HISS predicts that a substitutional fluorine impurity (F_O) in low-density (5.53 g cm⁻³) amorphous InGaZnO4 (mean over sites) (remark: a learned potential made the glass; not checked against measurements) has an O-vacancy filling reaction energy vs. ½F2 (q_empty = 0, q_filled = +1, EF at CBM, favorable below zero) of -4.40 eV and an O-vacancy filling reaction energy vs. ½F2 (q_empty = +2, q_filled = +1, EF at CBM, favorable below zero) of -5.31 eV.
DD-PBE0 gives the F-for-O substitution in amorphous Ga-Zn oxide with 1 Ga to every 2 Zn (at an O site originally bonded to Ga at 1.86 Å, Ga at 1.87 Å, Zn at 2.00 Å) (remark: a learned potential made the glass; not checked against measurements; one site in one model) an O-vacancy filling reaction energy vs. ½F2 (q_empty = 0, q_filled = +1, EF at CBM, favorable below zero) of -3.48 eV and an O-vacancy filling reaction energy vs. ½F2 (q_empty = +2, q_filled = +1, EF at CBM, favorable below zero) of -5.17 eV.
HISS gives the fluorine-on-oxygen substitutional defect in Ga2O3 (amorphous) (mean over sites) (remark: a learned potential made the glass; not checked against measurements) an O-vacancy filling reaction energy vs. ½F2 (q_empty = 0, q_filled = +1, EF at CBM, favorable below zero) of -3.50 eV and an O-vacancy filling reaction energy vs. ½F2 (q_empty = +2, q_filled = +1, EF at CBM, favorable below zero) of -5.91 eV.
HISS predicts that F on O's site in amorphous In-Ga-Zn oxide (In:Ga:Zn = 10:1:1) (at an O site originally bonded to In at 2.11 Å, In at 2.18 Å, In at 2.20 Å, In at 2.44 Å) (remark: a learned potential made the glass; not checked against measurements; one site in one model) has an O-vacancy filling reaction energy vs. ½F2 (q_empty = 0, q_filled = +1, EF at CBM, favorable below zero) of -5.08 eV and an O-vacancy filling reaction energy vs. ½F2 (q_empty = +2, q_filled = +1, EF at CBM, favorable below zero) of -5.02 eV.
HISS predicts that the F-for-O substitution in amorphous In-Ga oxide with 1 In to every 1 Ga (at an O site originally bonded to Ga at 2.02 Å, In at 2.09 Å, In at 2.17 Å, In at 2.33 Å) (remark: a learned potential made the glass; not checked against measurements; one site in one model) has an O-vacancy filling reaction energy vs. ½F2 (q_empty = 0, q_filled = +1, EF at CBM, favorable below zero) of -3.64 eV and an O-vacancy filling reaction energy vs. ½F2 (q_empty = +2, q_filled = +1, EF at CBM, favorable below zero) of -5.80 eV.
DD-PBE0 gives substitutional N at the O site in a-InGaZnO with In:Ga:Zn = 1:1:2 (at an O site originally bonded to Ga at 1.92 Å, Zn at 1.94 Å, Zn at 2.03 Å, In at 2.20 Å) (remark: a learned potential made the glass; not checked against measurements, and a related check on crystals missed; one site in one model) an O-vacancy filling reaction energy vs. ½N2 (q_empty = 0, q_filled = -1, EF at CBM, favorable below zero) of -0.48 eV and an O-vacancy filling reaction energy vs. ½N2 (q_empty = +2, q_filled = -1, EF at CBM, favorable below zero) of -1.26 eV.
HSE06 (relaxed in HSE06) predicts that substitutional N at the O site in a-InGaZnO with In:Ga:Zn = 1:4:1 (at an O site originally bonded to Ga at 1.83 Å, Ga at 1.87 Å, Ga at 1.97 Å) (remark: a learned potential made the glass; not checked against measurements, and a related check on crystals missed; one site in one model) has an O-vacancy filling reaction energy vs. ½N2 (q_empty = 0, q_filled = -1, EF at CBM, favorable below zero) of -0.74 eV and an O-vacancy filling reaction energy vs. ½N2 (q_empty = +2, q_filled = -1, EF at CBM, favorable below zero) of -1.50 eV.